Simulation summary

Compound  Symmetry  Case  Functional  Remark  Volume [Å³/atom]
LiSc₂TaO₆  #146  biaxially strained by +0.75% in the (0001) plane  optPBE-vdW  -  12
Li₂CuGaF₆  #12  -  SevenNet-l3i5 (machine-learned potential)  -  12
CsSbO₂  #15  -  AM05  -  24
H-phase Ti₂AlC  -  -  optB86b-vdW  -  14
AuAl  #62  -  SevenNet-0 (machine-learned potential)  doubtful: it relaxed to a cell whose proportions differ from the given one's by over 8%  18
Zr₂CO  #166  -  HISS+SOC  -  12
NaSr2O6I  Fm-3m  -  hybrid DFT (HSE06)  -  13
VW  P4/nmm  -  DFT (LDA)  -  14
MgZr₂Rh  #99  pressurized to 6 GPa  DFT (PBEsol)  -  18
Y3PdLiAg  I4/mmm  -  DFT (r2SCAN)  -  23
lithium potassium tungstate  #82  -  PET-OMat-S (machine-learned potential)  -  18
wolframite-type nickel molybdate  #13  +2.4% uniaxial strain parallel to [100]  hybrid DFT (HSE06)  not the ground state  11